La6BiO12 (space group R-3) by HSE06 hybrid DFT → theoretical band-gap energy 0.00 eV
Zr3Ti3Te4 (space group Amm2), +2% uniaxial strain along [100], other dimensions held by DFT-LDA (remark: doubtful) → mean density of states in a window of roughly ±0.2 eV centred on E<sub>F</sub> 0.684 states/eV per atom
CsTaOBrCl<sub>3</sub> (space group P1, #1) by GGA-PBEsol (remark: doubtful) → direction-averaged hole mass m<sub>h</sub> (harmonic mean) 1.797 m0
MgPbSe2 (space group P-3m1) by GGA-PBEsol (remark: without LO-TO splitting) → top zone-centre optical mode 246 cm^-1